CaMnF<sub>6</sub> in C2/m, (100) face, thickness t = 11.7 Å
functional: HSEsol
calculated electronic band gap: 5.0 eV